DFT results

| compound | system | functional | remark | result |
|---|---|---|---|---|
| clean (001) surface of C54-TiSi₂ | reaction MoCl5 → MoCl4* + Cl* at a full inhibitor layer of ethanol (bound by EtOH → C2H5O* + H*; 5.1 per nm²), less one molecule per cell,, 1.57 nm² periodic slab model | r²SCAN+rVV10 | the inhibitors move aside, over an unknown barrier; the slab has a lower form | net Bader charge of the reacting Ti atom at the TS 1.42 e; net Bader charge of the reacting Si atom at the TS -0.45 e; net Bader charge of the reacting Mo atom at the TS 1.34 e; net Bader charge of the reacting Cl atom at the TS -0.61 e |
| bare TiN(100) surface | reaction [C6H6N]* + GaMe3 → Me* + [C6H6N]GaMe2 (GaMe3 = trimethylgallium) at a full inhibitor layer of aniline (bound by aniline → C6H6N* + ½ H2; 4.5 per nm²), less one molecule per cell,, 1.78 nm² periodic slab model | r²SCAN+rVV10 | - | net Bader charge of the reacting Ti atom at the TS 1.96 e; net Bader charge of the reacting N atom at the TS -1.28 e; net Bader charge of the reacting Ga atom at the TS 1.45 e; net Bader charge of the reacting C atom at the TS -0.54 e |